Computed values

Within r2SCAN+rVV10, C2H3O7PU in P21/c is found to have an electron effective mass of 7.50 m_e.

Within r2SCAN, Pd6RhTa2 in C2/m, No. 12 is found to have a mean Bader basin volume (Ta) of 12.9 Å³, a mean Bader basin volume (Rh) of 15.5 Å³ and a mean Bader basin volume (Pd) of 15.9 Å³.

Within r2SCAN+rVV10, C17H15NS in P2_1, No. 4 is found to have a nearest neighbours (C–H) of 1.08 Å, a nearest neighbours (C–N) of 1.28 Å, a nearest neighbours (C–C) of 1.38 Å and a nearest neighbours (C–S) of 1.71 Å.

Within r2SCAN, LaP5 in P21/m is found to have an electron mass (at 26° from the normal to the ab plane) of 0.47 m_e, an electron mass (along b) of 1.0 m_e and an electron mass (at 26° from a) of 1.2 m_e.